Calculated properties

Co5NiCu in I4mm | EAM (force field) | mean atomic volume 11 Å³ per atom
CdCs4As2 in R-3m | GW (G0W0 from HSE06) | calculated E_g (direct) 1.896 eV
bcc iron, (110) in-plane biaxial strain of +3% | LDA | DOS within ~0.2 eV of E_F 0.981 states/eV per atom | ⟨v_F⟩ 4.116 10⁵ m/s | electron spin polarization in an energy window around E_F 39.96 % | largest local spin magnetic moment μ_spin 2.068 μ_B | E_MAE (easy axis > 0) -0.033 meV/atom | magnetocrystalline anisotropy energy per unit volume (positive values favor an easy axis) -0.482 MJ/m³ [measured: unstrained Fe (Im-3m): ordered moment = 2.2 μB (for Fe, polarized neutron diffraction); unstrained Fe (α, Im-3m): magnetic anisotropy constant = 0.05 MJ/m³ (298 K)]
AlCuTi in Imma | MACE-MPA-0 (machine-learned potential) | incompressibility 121 GPa